At the r2SCAN+rVV10 level, monolayer H-WTe2 on a polar monolayer of CuInP2S6 (√3×√3 on 1×1 cells, rotated by 30°, the polar layer strained to fit, as the polar layer's dipole switches from away from H-WTe2 to toward it) (remark: not checked against measurements) shows a change in total energy per unit area of -1.93 meV Å⁻², a shift of the electrostatic potential in the vacuum above relative to that in the vacuum below of 1.060 V, a change in the valence band offset (H-WTe2's edge minus the polar layer's) of -0.493 eV, a change in the conduction band offset (H-WTe2's edge minus the polar layer's) of -0.625 eV and a change in the mean electrostatic potential at H-WTe2's atoms relative to the polar layer's of 0.578 V.